{"compound": "A15 Mo3Ge", "space_group": "Pm-3n", "system": "Nb substituting for Mo, 1 in 24", "method": "DFT-PBEsol", "substitution energy [eV]": -0.51}
{"compound": "NbRhCu4", "space_group": "F-43m", "system": "Ir substituting for Rh, 1 in 4", "method": "DFT-r2SCAN", "substitution energy [eV]": -0.10}
{"compound": "TaVO5", "space_group": "Pnma", "system": "Br substituting for O (site 1 of 4), 1 in 20", "method": "DFT-HSE06", "remark": "doubtful: it includes the strain energy of another functional's geometry", "substitution energy [eV]": 3.03}
{"compound": "Y5Si3", "space_group": "P63/mcm", "system": "Pd substituting for Si, 1 in 12", "method": "DFT-r2SCAN", "substitution energy [eV]": 0.72}
{"compound": "tetragonal GaRh2LaGe", "space_group": "I4mm, No. 107", "system": "Cu_{Ga} center, 1 of 5 replaced", "method": "BLYP", "remark": "doubtful: it includes the strain energy of another functional's geometry", "substitution energy [eV]": 0.98}
{"compound": "monoclinic Pb2AlZr5", "space_group": "C2/c, No. 15", "system": "Sn_{Al} center, 1 of 4 replaced", "method": "PET-OMat-S (machine-learned potential)", "substitution energy [eV]": -0.25}
{"compound": "beta-tungsten diphosphide", "system": "Rh_{W} center, 1 of 12 replaced", "method": "PET-OMat-S (machine-learned potential)", "substitution energy [eV]": 0.59}
{"compound": "β-gallium monoselenide", "system": "Nb_{Se} center, 1 of 16 replaced", "method": "DFT (LDA)", "remark": "doubtful: it includes the strain energy of another functional's geometry", "substitution energy [eV]": 4.39}